a mean-field microkinetic model on rev-vdW-DF2 (worse than guessing on published processes) gives thermal ALD of MoSi2 on Mo/Si-terminated tetragonal MoSi2(110) from MoH2Cp2, then SiH4 (doses: 10 Pa for 2 s then 100 Pa for 10 s, with 5 s purges) (remark: this model missed its lab check; the precursor already loosens a ligand as it lands; the model has no sink for the precursor's carbon, so any that stays limits growth; no growth of MoSi2, with solid SiC favoured; that may be false, as this functional puts deposition too far uphill) a net Mo atom uptake per ALD cycle at 100 °C of 0.00 atoms/nm² and a net Si atom uptake per ALD cycle at 100 °C of 0.00 atoms/nm².